- H/Cu(111) at a coverage of 6.1 atoms/nm², recoil ejection of CuH from the surface, CuH incl. shared ligands, outward surface-normal kick, 9 Cu-Cu, 1 Cu-H, 2 H-Cu surface bonds, Cu 0.94 Å below the top atom, 0.66 nm² cell, 0 K: r2SCAN molecular dynamics (remark: not checked against measurements) estimated final outward KE of ejected Cu following a recoil of 5.365 eV 0.04 eV, estimated final outward KE of ejected Cu following a recoil of 5.66 eV 0.29 eV, outward E_kin of CuH after escape (estimate for 5.971 eV recoil) 0.46 eV, outward E_kin of CuH after escape (estimate for 7.308 eV recoil) 1.75 eV